Calculated properties

Calculations on a surface Ga atom (bonded to 4 O, and to N of the adsorbate; 2.3 Å below the adsorbate-free surface's top heavy atom) beside intact adsorbed NH3 on a-InGaZnO4 (6.9 OH/nm²) (0.86 nm⁻² coverage) with r2SCAN+rVV10 (remark: one small patch, and a learned potential made the glass; the surface is metastable, as it has a lower form) yield a shortest bond length Ga-O of 1.86 Å, a longest bond length Ga-O of 1.96 Å and a bond length Ga-N (to the adsorbate) of 2.12 Å.